We ran HISS on sulfur incorporated on the oxygen sublattice in rocksalt magnesia (spin-polarized, total moment 0 μB at charge state +4 and 1 μB at charge state +3) (remark: one charge is never the lowest (negative U); an unsure charge correction) and found that its mass-weighted lattice relaxation ΔQ between the +4 and +3 charge states is 7.57 amu^½ Å and its maximum atomic displacement between charge states +4 and +3 is 0.98 Å.
When selenium at a substitutional site paired with selenium at a substitutional site in diamond cubic silicon in Fd-3m, #227 (spin-polarized, total moment 0 μB at charge state +2 and 1 μB at charge state +1) is calculated with hybrid DFT (HSE06), the mass-weighted lattice relaxation ΔQ between the +2 and +1 charge states is 0.61 amu^½ Å and the maximum atomic displacement between charge states +2 and +1 is 0.03 Å.
When Sr on Hf's site in monoclinic HfO2 in P21/c (net spin 0 μB at charge 0 and 1 μB at charge -1, in a metastable form at charge 0) is calculated with DD-r2SCAN (remark: one charge is never the lowest (negative U)), the mass-weighted lattice relaxation ΔQ between the 0 and -1 charge states is 5.08 amu^½ Å and the maximum atomic displacement between charge states 0 and -1 is 0.55 Å.
We ran hybrid DFT (HSE06) on cobalt incorporated on the zirconium sublattice in m-zirconium oxide (spin-polarized, total moment 4 μB at charge state +1 and 5 μB at charge state 0) (remark: the same atoms are lower as another defect; the spin is unsure) and found that its mass-weighted lattice relaxation ΔQ between the +1 and 0 charge states is 2.07 amu^½ Å and its maximum atomic displacement between charge states +1 and 0 is 0.20 Å.